Simulation summary

Compound & Symmetry & System & Theory & Remark & Substitution energy E$_{sub}$ [eV] \\
\hline
X2-O$_5$SiY$_2$ & C2/c & point defect Pb$_{Y}$ (6-fold site), on 1 of 8 sublattice sites & optB88-vdW & doubtful: it includes the strain energy of another functional's geometry & 8.1 \\
2H-NbS$_2$ & - & point defect Sr$_{Nb}$, on 1 of 8 sublattice sites & r2SCAN+D3(BJ) & - & 2.6 \\
tetragonal YC2 & I4/mmm & N substituting for C, 1 in 16 & SCAN+rVV10 & doubtful: it includes the strain energy of another functional's geometry & -1.2 \\
IrMoV$_2$ & Fm$\bar{3}$m & point defect Pt$_{Ir}$, on 1 of 8 sublattice sites & MACE-MPA-0 (machine-learned potential) & - & 0.2 \\
HfSe$_8$TiZr$_2$ & P3m1 & point defect P$_{Se}$ (site 7 of 8), on 1 of 32 sublattice sites & r2SCAN+D3(BJ)-ATM+SOC & doubtful: it includes the strain energy of another functional's geometry & 2.1 \\
Al$_3$As$_2$P & P6$_3$mc & point defect Se$_{As}$ (site 1 of 2), on 1 of 16 sublattice sites & PET-OMat-S (machine-learned potential) & - & -0.1 \\
C$_5$Hf$_2$Ti$_6$ & Cm & point defect Ta$_{Hf}$ (4-fold site), on 1 of 4 sublattice sites & r2SCAN & - & 0.0 \\
CuAlSTe & Cc & I substituting for Te, 1 in 10 & MACE-MPA-0 (machine-learned potential) & - & 0.3 \\
Ca$_2$O$_4$Sn & Imma & point defect Pb$_{Sn}$, on 1 of 4 sublattice sites & PBEsol & - & 2.4 \\
delta-Al$_3$Ni$_2$ & P$\bar{3}$m1 & point defect Li$_{Ni}$, on 1 of 12 sublattice sites & HSE06 & doubtful: it includes the strain energy of another functional's geometry & 1.7 \\
intermetallic K$_{4}$MgCdSn$_{2}$ & No. 187 & Rb dopant on a K site (next to 4 K, 3 Mg and 4 Sn), 1 out of 16 & AM05 & doubtful: it includes the strain energy of another functional's geometry & 0.1 \\
B3 ClLi & - & point defect Pb$_{Li}$, on 1 of 27 sublattice sites & r2SCAN & - & 4.9 \\
1T-Se$_2$Sn & - & point defect Be$_{Sn}$, on 1 of 9 sublattice sites & rVV10 & - & 1.6 \\
Al$_5$Ni$_2$Ta & I4/mmm & point defect W$_{Ta}$, on 1 of 5 sublattice sites & r2SCAN & - & 1.2 \\
Cd$_3$Mg$_2$S$_8$Zn$_3$ & Pm & point defect Cu$_{Mg}$ (site 2 of 2), on 1 of 4 sublattice sites & PBEsol & - & 3.1 \\
Ge$_3$Si$_4$Sn$_3$ & Cm & point defect Al$_{Ge}$ (next to 1 Ge, 1 Si and 2 Sn), on 1 of 9 sublattice sites & LDA & doubtful: it includes the strain energy of another functional's geometry & 0.4 \\
TiO & P-62m & Mg substituting for Ti (6-fold site), 1 in 18 & r2SCAN & - & 0.9 \\
CsSe$_3$YZn & Cmcm & point defect Sb$_{Se}$ (4-fold site), on 1 of 18 sublattice sites & PET-OMat-S (machine-learned potential) & - & 2.6 \\
MgAg2Sn & P4/mmm & Al substituting for Sn, 1 in 8 & HSE06 & - & 0.1 \\
C$_6$Ta$_3$Ti$_2$V & P$\bar{1}$ & point defect Sn$_{Ta}$ (site 2 of 2), on 1 of 6 sublattice sites & PBEsol & - & 6.2 \\
Ge$_3$Si$_{10}$Sn & R3m & point defect In$_{Si}$ (site 7 of 10), on 1 of 30 sublattice sites & r2SCAN & - & 0.9 \\
AuCu$_4$La$_2$Sn$_3$ & C222 & point defect Li$_{Cu}$ (site 1 of 3), on 1 of 12 sublattice sites & PBEsol & - & -0.3 \\
Ba$_2$O$_6$ScZr & Fm$\bar{3}$m & point defect Ti$_{Zr}$, on 1 of 4 sublattice sites & PBEsol & - & 0.6 \\
Co$_6$Ge$_2$Si & P$\bar{6}$2m & point defect Al$_{Ge}$, on 1 of 6 sublattice sites & r2SCAN & - & -0.7 \\